How well do first-principles methods describe LaIrSi2 (Cmcm)?

Superconducting temperature
- calculated, isotropic Eliashberg theory in PBEsol: 2 K
- calculated, anisotropic Eliashberg theory in r2SCAN: 3.3 K
- calculated, isotropic Eliashberg theory in r2SCAN: 3.2 K
- calculated, anisotropic Eliashberg theory in PBEsol: 2.1 K
- expt.: 2.03 K (oC16 (CeNiSi2 type))

Band gap
- calculated, optB88-vdW: 0.00 eV
- calculated, r2SCAN+rVV10+SOC: 0.00 eV
- calculated, optB86b-vdW: 0.00 eV
- calculated, DFT (PBEsol): 0.00 eV
- calculated, DFT (PBE): 0.00 eV
- calculated, HISS: 0.00 eV
- calculated, HSE06 hybrid DFT: 0.00 eV
- calculated, r2SCAN+rVV10: 0.00 eV
- calculated, r2SCAN meta-GGA: 0.00 eV
- calculated, TM: 0.00 eV
- expt.: 0 eV (oC16 (CeNiSi2 type), a metal, no gap)